DFT results

Within r2SCAN, the N-Ti pair (N_O–Ti_Ga) in β-gallium sesquioxide (charge state 0, occupying a 3-coordinated O site and a 6-coordinated Ga site, Cs point symmetry) is found to have a bond length N-Ti (at the defect) of 1.793 Å and a net spin moment of 0 μB.